{"formula": "niobium molybdenum silicide Nb5Mo5Si6", "sg": "Cm", "xc": "r2SCAN", "magnetic moment [μB per atom]": 0.00}
{"formula": "wurtzite HgS", "xc": "r2SCAN+rVV10", "magnetic moment [μB per atom]": 0.00}
{"formula": "yttrium manganese boride Y3MnB7", "sg": "Cmcm", "xc": "r2SCAN", "K_0 [GPa]": 164}
{"formula": "Mn-Co-Ga compound MnCo5Ga2", "sg": "P4/mmm", "xc": "r2SCAN", "ΔH_f [eV/atom]": -0.19}
{"formula": "patronite VS4 (010) surface", "xc": "r2SCAN+rVV10", "surface energy [J/m2]": 0.16}
{"formula": "Ca-Mg-Zn compound CaMg4Zn", "sg": "Pmma", "xc": "r2SCAN", "rigidity modulus [GPa]": 20, "Young's modulus of elasticity [GPa]": 50}
{"formula": "Y-Ag-Al compound Y3Ag4Al4", "sg": "Immm", "case": "neutral Al vacancy", "xc": "r2SCAN", "vacancy-induced change in total magnetic moment [Bohr magnetons]": 0.00}
{"formula": "lithium tin selenide Li2SnSe3", "sg": "Cc", "xc": "derived from HSE06, and from the study of doping limits (r2SCAN+rVV10, against HSE06's band edges)", "width of the Fermi-level window between the doping limits [eV]": 1.75}
{"formula": "chromium telluride CrTe5", "sg": "P2/m", "xc": "r2SCAN", "ΔH_f [eV/atom]": -0.13}
{"formula": "Rb6Na4Tl12Pb", "sg": "Im-3", "xc": "r2SCAN+rVV10", "rigidity modulus [GPa]": 12, "Young's modulus of elasticity [GPa]": 30}
{"formula": "In3AsTe3", "sg": "Cm", "case": "(010) surface", "xc": "r2SCAN+rVV10", "surface energy [J/m2]": 0.49}
{"formula": "ordered Mg0.125Cd0.875O", "sg": "Fm-3m", "xc": "HSE06", "volume [Å^3/atom]": 12.6}
{"formula": "La-Pd-Pb compound La2Pd2Pb", "sg": "P4/mbm", "case": "(201) slab", "xc": "r2SCAN", "work function [eV]": 3.23}
{"formula": "orthorhombic BaBr2", "sg": "Pnma", "xc": "r2SCAN", "K_0 [GPa]": 27, "lab value": "bulk modulus = 38.6 GPa"}
{"formula": "B2 RuGa", "xc": "r2SCAN+rVV10", "mass per unit volume [g/cm³]": 10.61, "atomisation energy per atom [eV/atom]": 5.20, "density of states at the Fermi level [per eV per atom]": 0.864}
{"formula": "zirconium boride ZrB12", "sg": "Fm-3m", "case": "(311) slab", "xc": "r2SCAN", "remark": "perhaps lowered by a distortion", "surface energy [J/m2]": 2.82}
{"formula": "calcium tungsten oxide CaWO4", "sg": "I41/a", "xc": "HSE06", "computed bandgap energy [eV]": 5.71}
{"formula": "TaRhGa", "sg": "P-62m", "xc": "r2SCAN", "ΔH_f [eV/atom]": -0.57}
{"formula": "bismuth tin selenide Bi2Sn2Se5", "sg": "P-3m1", "xc": "vdW-DF-cx", "crystal elongation from the Wulff construction": 1, "equilibrium morphology flatness": 2.47, "dominant facet family's share of the equilibrium crystal shape (ECS) area [%]": 50, "weighted surface energy of the Wulff shape [J/m2]": 0.30, "formation energy of a 5-nanometer particle [eV/atom]": -0.331, "sphericity of the Wulff shape": 0.76}
{"formula": "zirconium titanium carbide Zr2TiC2", "sg": "C2/m", "case": "interstitial P atom", "xc": "r2SCAN", "binding energy of a single interstitial P atom [eV]": 1.49, "volume occupied by a single inserted P atom [Å3]": 13.3, "change in total magnetization of the cell upon insertion of one P atom [Bohr magnetons]": 0.00}
{"formula": "Li3La2(BO3)3", "sg": "P21/c", "xc": "r2SCAN", "mass per unit volume [g/cm³]": 4.33, "ΔE vs. competing phases [meV atom⁻¹]": 4, "atomisation energy per atom [eV/atom]": 6.30}
{"formula": "V-Ni-Zn compound VNi4Zn3", "sg": "P4/mmm", "xc": "r2SCAN", "ΔH_f [eV/atom]": -0.23}
{"formula": "NiIn8As7S32", "sg": "C2", "xc": "r2SCAN+rVV10", "K_0 [GPa]": 24}
{"formula": "Li-Sr-Zn compound LiSr2Zn", "sg": "Amm2", "xc": "r2SCAN", "ΔH_f [eV/atom]": -0.08}
{"formula": "Fe-Ga compound Fe7Ga3", "sg": "C2/m", "case": "(20-1) slab", "xc": "r2SCAN", "surface energy [J/m2]": 1.87}
{"formula": "zinc-blende SrO", "xc": "r2SCAN+U", "magnetic moment [μB per atom]": 0.00}
{"formula": "sodium magnesium antimonide NaMgSb", "sg": "P4/nmm", "xc": "HSE06", "computed direct band gap [eV]": 1.72, "computed band gap including spin-orbit coupling [eV]": 1.38}
{"formula": "Pr-Pd-Sn compound PrPdSn", "sg": "Pnma", "case": "(101) slab", "xc": "RPBE", "ΔE_O (RPBE) [eV]": -1.15, "RPBE adsorption energy of CO [eV]": -1.10, "energy of adsorption of O minus that of CO using the Hammer–Hansen–Nørskov revised PBE (RPBE) functional [eV]": -0.05}
{"formula": "Ba-Sr-Ag compound BaSr2Ag", "sg": "Pnma", "case": "neutral Sr vacancy", "xc": "r2SCAN", "vacancy-induced change in total magnetic moment [Bohr magnetons]": -4.03}
{"formula": "copper gallium aluminum oxide Cu2GaAlO4", "sg": "P-3m1", "xc": "r2SCAN", "volume [Å^3/atom]": 10.4}
{"formula": "MnPt11Ge24", "sg": "P2/m", "case": "dilute Mn solute", "xc": "PBEsol", "dopant solution energy [eV]": 0.31, "dopant solution enthalpy ΔH_sol at the solid solubility limit [eV]": 0.69, "volume change per dopant atom [Å3]": -3.2, "E_b (solute–vacancy) [eV]": -0.34}
{"formula": "beryllium phosphide BeP2", "sg": "C2/c", "case": "substitutional C on the P site", "xc": "a hydrogen-like model (on r2SCAN's band mass)", "remark": "a hydrogen-like estimate", "acceptor level above the VBM [eV]": 0.07, "trap depth of the deepest defect level, relative to the nearest band edge [eV]": 0.07}